Relaxed structures from a DFT study of atomic H adsorbed on Ru(0001) precovered with 11.8 H per nm²

They can include metastable forms and reference structures, such as a clean host or a free molecule. Learned potentials proposed many of the starting structures, and made any amorphous part.

A slab (H13Ru64), relaxed in rev-vdW-DF2 with the first 32 atoms held:
77
Lattice="10.8425 0 0 -5.4212 9.3898 0 0 0 20" pbc="T T F"
Ru 0 1.565 6
Ru 2.711 1.565 6
Ru 5.421 1.565 6
Ru 8.132 1.565 6
Ru -1.355 3.912 6
Ru 1.355 3.912 6
Ru 4.066 3.912 6
Ru 6.777 3.912 6
Ru -2.711 6.26 6
Ru 0 6.26 6
Ru 2.711 6.26 6
Ru 5.421 6.26 6
Ru -4.066 8.607 6
Ru -1.355 8.607 6
Ru 1.355 8.607 6
Ru 4.066 8.607 6
Ru 1.355 0.783 8.138
Ru 4.066 0.783 8.138
Ru 6.777 0.783 8.138
Ru 9.487 0.783 8.138
Ru 0 3.13 8.138
Ru 2.711 3.13 8.138
Ru 5.421 3.13 8.138
Ru 8.132 3.13 8.138
Ru -1.355 5.477 8.138
Ru 1.355 5.477 8.138
Ru 4.066 5.477 8.138
Ru 6.777 5.477 8.138
Ru -2.711 7.825 8.138
Ru 0 7.825 8.138
Ru 2.711 7.825 8.138
Ru 5.421 7.825 8.138
Ru -1.349 8.604 10.238
Ru 0.005 1.562 10.266
Ru 2.719 1.562 10.26
Ru 5.424 1.56 10.26
Ru 8.136 1.561 10.265
Ru -1.35 3.911 10.265
Ru 1.361 3.911 10.258
Ru 4.072 3.911 10.255
Ru 6.782 3.909 10.259
Ru -2.705 6.26 10.26
Ru 0.01 6.26 10.26
Ru 2.718 6.256 10.255
Ru 5.426 6.255 10.254
Ru -4.06 8.602 10.26
Ru 1.36 8.599 10.26
Ru 4.07 8.603 10.258
Ru 4.071 0.746 12.325
Ru 1.373 0.772 12.348
Ru 6.765 0.77 12.348
Ru -1.351 5.493 12.348
Ru -2.676 7.839 12.324
Ru -0.023 7.838 12.327
Ru 9.493 0.786 12.377
Ru 0 3.122 12.377
Ru 2.714 3.107 12.377
Ru 5.429 3.107 12.379
Ru 8.141 3.125 12.377
Ru 1.345 5.482 12.379
Ru 4.07 5.475 12.375
Ru 6.8 5.482 12.379
Ru 2.701 7.831 12.379
Ru 5.443 7.833 12.377
H -1.348 2.343 13.434
H 1.386 2.334 13.422
H 4.071 2.318 13.406
H 6.755 2.332 13.421
H -2.708 4.721 13.421
H 0.011 4.718 13.418
H 2.719 4.694 13.406
H 5.426 4.692 13.402
H 4.071 7.036 13.406
H -4.037 7.052 13.406
H 1.339 7.052 13.408
H -5.394 9.37 13.422
H 2.696 9.369 13.418

A slab (H13Ru64), relaxed in rev-vdW-DF2 with the first 32 atoms held:
77
Lattice="10.8425 0 0 -5.4212 9.3898 0 0 0 20" pbc="T T F"
Ru 0 1.565 6
Ru 2.711 1.565 6
Ru 5.421 1.565 6
Ru 8.132 1.565 6
Ru -1.355 3.912 6
Ru 1.355 3.912 6
Ru 4.066 3.912 6
Ru 6.777 3.912 6
Ru -2.711 6.26 6
Ru 0 6.26 6
Ru 2.711 6.26 6
Ru 5.421 6.26 6
Ru -4.066 8.607 6
Ru -1.355 8.607 6
Ru 1.355 8.607 6
Ru 4.066 8.607 6
Ru 1.355 0.783 8.138
Ru 4.066 0.783 8.138
Ru 6.777 0.783 8.138
Ru 9.487 0.783 8.138
Ru 0 3.13 8.138
Ru 2.711 3.13 8.138
Ru 5.421 3.13 8.138
Ru 8.132 3.13 8.138
Ru -1.355 5.477 8.138
Ru 1.355 5.477 8.138
Ru 4.066 5.477 8.138
Ru 6.777 5.477 8.138
Ru -2.711 7.825 8.138
Ru 0 7.825 8.138
Ru 2.711 7.825 8.138
Ru 5.421 7.825 8.138
Ru 5.427 1.56 10.248
Ru 6.784 3.91 10.248
Ru 0.006 1.561 10.257
Ru 2.713 1.568 10.26
Ru 8.136 1.563 10.252
Ru -1.355 3.911 10.268
Ru 1.359 3.907 10.252
Ru 4.073 3.909 10.259
Ru -2.707 6.256 10.252
Ru 0.005 6.258 10.261
Ru 2.717 6.259 10.251
Ru 5.42 6.257 10.26
Ru -4.063 8.606 10.266
Ru -1.35 8.606 10.252
Ru 1.357 8.607 10.268
Ru 4.072 8.604 10.257
Ru 5.434 3.123 12.346
Ru 1.366 5.471 12.347
Ru -2.685 7.81 12.349
Ru 1.353 0.777 12.378
Ru 4.086 0.768 12.373
Ru 6.78 0.809 12.351
Ru 9.478 0.788 12.374
Ru 0.022 3.135 12.375
Ru 8.111 3.114 12.351
Ru 2.713 3.16 12.351
Ru -1.351 5.508 12.353
Ru 4.041 5.461 12.351
Ru 6.799 5.468 12.373
Ru -0.025 7.806 12.354
Ru 2.718 7.804 12.375
Ru 5.425 7.83 12.378
H 5.414 0.014 13.418
H 8.127 0.008 13.404
H 10.84 0.001 13.425
H 9.478 2.347 13.404
H 1.368 2.364 13.422
H 4.083 2.353 13.392
H 0.013 4.699 13.406
H 5.426 4.678 13.392
H 8.116 4.695 13.417
H -4.048 7.023 13.405
H 1.358 7.029 13.406
H 4.058 7.025 13.422
H -2.685 9.383 13.405

A slab (H13Ru64), relaxed in rev-vdW-DF2 with the first 32 atoms held:
77
Lattice="10.8425 0 0 -5.4212 9.3898 0 0 0 20" pbc="T T F"
Ru 0 1.565 6
Ru 2.711 1.565 6
Ru 5.421 1.565 6
Ru 8.132 1.565 6
Ru -1.355 3.912 6
Ru 1.355 3.912 6
Ru 4.066 3.912 6
Ru 6.777 3.912 6
Ru -2.711 6.26 6
Ru 0 6.26 6
Ru 2.711 6.26 6
Ru 5.421 6.26 6
Ru -4.066 8.607 6
Ru -1.355 8.607 6
Ru 1.355 8.607 6
Ru 4.066 8.607 6
Ru 1.355 0.783 8.138
Ru 4.066 0.783 8.138
Ru 6.777 0.783 8.138
Ru 9.487 0.783 8.138
Ru 0 3.13 8.138
Ru 2.711 3.13 8.138
Ru 5.421 3.13 8.138
Ru 8.132 3.13 8.138
Ru -1.355 5.477 8.138
Ru 1.355 5.477 8.138
Ru 4.066 5.477 8.138
Ru 6.777 5.477 8.138
Ru -2.711 7.825 8.138
Ru 0 7.825 8.138
Ru 2.711 7.825 8.138
Ru 5.421 7.825 8.138
Ru 5.427 1.561 10.238
Ru 6.777 3.911 10.249
Ru 0.004 1.561 10.259
Ru 2.713 1.557 10.255
Ru 8.139 1.562 10.262
Ru -1.351 3.907 10.263
Ru 1.36 3.909 10.267
Ru 4.073 3.913 10.256
Ru -2.705 6.259 10.253
Ru 0.006 6.258 10.272
Ru 2.717 6.258 10.263
Ru 5.43 6.258 10.265
Ru -4.064 8.604 10.254
Ru -1.352 8.607 10.255
Ru 1.365 8.605 10.257
Ru 4.073 8.604 10.258
Ru 4.091 0.792 12.344
Ru 6.762 0.788 12.347
Ru 2.714 3.125 12.341
Ru 5.436 3.111 12.342
Ru 8.129 3.149 12.325
Ru 6.801 5.446 12.349
Ru -1.365 5.463 12.349
Ru 0.006 7.826 12.343
Ru 1.378 0.792 12.375
Ru 9.473 0.788 12.379
Ru -0.012 3.143 12.381
Ru 1.355 5.473 12.381
Ru 4.072 5.459 12.377
Ru -2.689 7.814 12.376
Ru 2.699 7.832 12.376
Ru 5.419 7.821 12.379
H 0.011 0.003 13.405
H 2.735 0.005 13.41
H 8.116 0.015 13.424
H 1.377 2.329 13.417
H 9.47 2.349 13.417
H -0.014 4.686 13.428
H 2.743 4.677 13.422
H 5.451 4.657 13.415
H -4.045 7.028 13.396
H 4.072 7.036 13.413
H -1.375 7.054 13.421
H 1.36 7.059 13.424
H 5.438 1.571 13.458

A slab (H13Ru64), relaxed in rev-vdW-DF2 with the first 32 atoms held:
77
Lattice="10.8425 0 0 -5.4212 9.3898 0 0 0 20" pbc="T T F"
Ru 0 1.565 6
Ru 2.711 1.565 6
Ru 5.421 1.565 6
Ru 8.132 1.565 6
Ru -1.355 3.912 6
Ru 1.355 3.912 6
Ru 4.066 3.912 6
Ru 6.777 3.912 6
Ru -2.711 6.26 6
Ru 0 6.26 6
Ru 2.711 6.26 6
Ru 5.421 6.26 6
Ru -4.066 8.607 6
Ru -1.355 8.607 6
Ru 1.355 8.607 6
Ru 4.066 8.607 6
Ru 1.355 0.783 8.138
Ru 4.066 0.783 8.138
Ru 6.777 0.783 8.138
Ru 9.487 0.783 8.138
Ru 0 3.13 8.138
Ru 2.711 3.13 8.138
Ru 5.421 3.13 8.138
Ru 8.132 3.13 8.138
Ru -1.355 5.477 8.138
Ru 1.355 5.477 8.138
Ru 4.066 5.477 8.138
Ru 6.777 5.477 8.138
Ru -2.711 7.825 8.138
Ru 0 7.825 8.138
Ru 2.711 7.825 8.138
Ru 5.421 7.825 8.138
Ru 0.008 1.56 10.249
Ru 8.137 1.559 10.248
Ru -1.35 3.911 10.248
Ru 4.072 3.905 10.246
Ru 2.719 1.565 10.263
Ru 5.427 1.565 10.263
Ru 1.356 3.906 10.258
Ru 6.786 3.907 10.26
Ru -2.708 6.256 10.263
Ru 0.006 6.257 10.265
Ru 2.717 6.258 10.261
Ru 5.425 6.256 10.26
Ru -4.059 8.604 10.258
Ru -1.351 8.607 10.263
Ru 1.36 8.604 10.258
Ru 4.072 8.609 10.262
Ru 9.492 0.804 12.347
Ru -0.001 3.121 12.345
Ru 8.142 3.122 12.346
Ru 2.73 3.16 12.349
Ru 4.07 5.45 12.327
Ru 1.379 5.468 12.35
Ru 1.348 0.785 12.377
Ru 4.069 0.78 12.379
Ru 6.798 0.785 12.375
Ru 5.415 3.163 12.352
Ru -1.347 5.463 12.375
Ru 6.758 5.464 12.352
Ru -2.704 7.823 12.378
Ru 0.001 7.819 12.378
Ru 2.714 7.799 12.378
Ru 5.428 7.798 12.378
H -0.002 0.015 13.404
H 2.707 0.009 13.42
H 5.439 0.007 13.414
H 8.145 0.019 13.41
H 1.347 2.357 13.399
H 4.071 2.388 13.416
H 6.793 2.356 13.4
H 0.005 4.664 13.408
H 8.137 4.666 13.405
H -1.349 7.029 13.422
H 1.374 7.029 13.423
H 4.071 7.019 13.416
H 6.767 7.027 13.424
